Computed values

We ran hybrid DFT (HSE06) on La on Hf's site next to interstitial H in monoclinic HfO2 (P21/c) (net spin 1 μB at charge -1 and 0 μB at charge -2, in a metastable form at charge -1) (remark: one charge is never the lowest (negative U); such energies were too low in their lab check) and found that its photon energy of vertical emission on electron capture at charge -1, if radiative is 1.14 eV and its vertical optical ionization energy, electron to the conduction band, initial charge state -2 is 4.78 eV.